First-principles data

## 2H-molybdenum diselenide, Si_Se center, each chemical potential set to the energy per atom of the pure element
HSE06 results
remark: not checked against measurements
formation energy ΔEf with the Fermi level at the center of the bandgap: 2.64 eV
energetically most favorable charge state, Fermi level halfway between VBM and CBM: -1 e
ΔEf(q = 0) with the Fermi energy at the VBM: 2.70 eV
ΔEf(q = -1) with the Fermi energy at the VBM: 3.35 eV

## trigonal tellurium (space group P3_121, trigonal), F_Te center, each chemical potential set to the energy per atom of the pure element
r2SCAN+rVV10 with HSE06 band edges results
remark: an unsure finite-size correction; not checked against measurements
formation energy ΔEf with the Fermi level at the center of the bandgap: -1.61 eV
energetically most favorable charge state, Fermi level halfway between VBM and CBM: -1 e

## 2H-MoS2 (space group P63/mmc), interstitial Mn, with the pure elements as reservoirs
r2SCAN+rVV10 with HSE06 band edges results
remark: a lower state may be missing; not checked against measurements
formation energy ΔEf with the Fermi level at the center of the bandgap: 0.49 eV
energetically most favorable charge state, Fermi level halfway between VBM and CBM: 2 e

## GeSi3 (space group P-4m2), Pb on Ge's site, an ordered alloy, with the pure elements as reservoirs
r2SCAN with HSE06 band edges results
remark: not checked against measurements
formation energy ΔEf with the Fermi level at the center of the bandgap: 1.30 eV
energetically most favorable charge state, Fermi level halfway between VBM and CBM: 0.00 e

## 3R-indium monoselenide, Sn_Se center, Wyckoff site 3a, coordination number 3 with In ligands, mean distance 2.65 Å, each chemical potential equal to the energy per atom of the pure element
HSE06 results
remark: not checked against measurements
formation energy ΔEf with the Fermi level at the center of the bandgap: 3.04 eV
energetically most favorable charge state, Fermi level halfway between VBM and CBM: 0.00 e
ΔEf(q = 0) with the Fermi energy at the VBM: 3.04 eV
ΔEf(q = -1) with the Fermi energy at the VBM: 3.78 eV
ΔEf(q = -2) with the Fermi energy at the VBM: 4.91 eV

## h-boron nitride (space group P6_3/mmc, hexagonal), Br_N center, each chemical potential set to the energy per atom of the pure element
rev-vdW-DF2 with HSE06 band edges results
remark: not converged with the cell's size; not checked against measurements
formation energy ΔEf with the Fermi level at the center of the bandgap: 8.10 eV
energetically most favorable charge state, Fermi level halfway between VBM and CBM: 0.00 e

## cubic yttrium(III) oxide (space group Ia-3, cubic), Mo_Y center, Wyckoff site 8a, coordination number 6 with O ligands, mean distance 2.28 Å, each chemical potential equal to the energy per atom of the pure element
rev-vdW-DF2 with HSE06 band edges results
remark: not checked against measurements
formation energy ΔEf with the Fermi level at the center of the bandgap: 5.49 eV
energetically most favorable charge state, Fermi level halfway between VBM and CBM: 2 e

## zinc-blende Ge0.5Si0.5, Al_i center, each chemical potential set to the energy per atom of the pure element
rev-vdW-DF2 with HSE06 band edges results
remark: a lower state may be missing; not checked against measurements
formation energy ΔEf with the Fermi level at the center of the bandgap: 2.70 eV
energetically most favorable charge state, Fermi level halfway between VBM and CBM: 1 e

## dysprosium(III) oxide (space group Ia-3, cubic), Ga_Dy center, Wyckoff site 8a, coordination number 6 with O ligands, mean distance 2.28 Å, each chemical potential equal to the energy per atom of the pure element
HSE06 results
remark: the guest's 4f shell is frozen; not checked against measurements
formation energy ΔEf with the Fermi level at the center of the bandgap: 5.16 eV
energetically most favorable charge state, Fermi level halfway between VBM and CBM: 0.00 e
ΔEf(q = +2) with the Fermi energy at the VBM: 3.96 eV
ΔEf(q = 0) with the Fermi energy at the VBM: 5.16 eV
ΔEf(q = -2) with the Fermi energy at the VBM: 14.85 eV

## wurtzite cadmium(II) sulfide, Co_Cd center, each chemical potential set to the energy per atom of the pure element
r2SCAN+rVV10 with HSE06 band edges results
remark: not checked against measurements
formation energy ΔEf with the Fermi level at the center of the bandgap: 0.81 eV
energetically most favorable charge state, Fermi level halfway between VBM and CBM: 0.00 e

## cubic SrTiO3 (space group Pm-3m), Mg on Ti's site, with the pure elements as reservoirs
HSE06 results
remark: a hybrid suits this metal reservoir poorly; not checked against measurements
formation energy ΔEf with the Fermi level at the center of the bandgap: 4.22 eV
energetically most favorable charge state, Fermi level halfway between VBM and CBM: -2 e
ΔEf(q = 0) with the Fermi energy at the VBM: 6.47 eV
ΔEf(q = -2) with the Fermi energy at the VBM: 7.55 eV

## alpha-Si3N4 (space group P31c), Ti on Si's site, on the 6c site with 4 N neighbours at a mean 1.74 Å, with the pure elements as reservoirs
rev-vdW-DF2 with HSE06 band edges results
remark: not checked against measurements
formation energy ΔEf with the Fermi level at the center of the bandgap: 0.13 eV
energetically most favorable charge state, Fermi level halfway between VBM and CBM: 0.00 e